{"compound": "Nd4O4Se3", "space_group": "Amm2, #38", "method": "at 0 K, r2SCAN+rVV10", "largest clamped electro-optic coefficient [pm/V]": 8.65, "maximum clamped electro-optic figure of merit n³r [pm/V]": 268.6, "n³r^S/ε in the optimum orientation (ε ∥ applied field) [pm/V]": 23.99}
{"compound": "AgCdAlTe3", "space_group": "I-42d", "method": "at 0 K, r2SCAN", "largest clamped electro-optic coefficient [pm/V]": 5.43, "maximum clamped electro-optic figure of merit n³r [pm/V]": 113.14, "largest clamped electro-optic figure of merit n³r/ε with ε along the field [pm/V]": 11.21}
{"compound": "GaGe3C3N", "space_group": "Pm", "method": "at 0 K, r2SCAN", "largest clamped electro-optic coefficient [pm/V]": 0.60, "largest clamped electro-optic figure of merit n³r/ε with ε along the field [pm/V]": 1.07, "maximum clamped electro-optic figure of merit n³r [pm/V]": 11.1}
{"compound": "stannous oxide", "space_group": "Pmn21, #31", "method": "at 0 K, r2SCAN+rVV10", "largest clamped electro-optic coefficient [pm/V]": 2.53, "largest product of refractive index cubed and clamped Pockels coefficient [pm/V]": 36.0, "n³r^S/ε in the optimum orientation (ε ∥ applied field) [pm/V]": 3.36}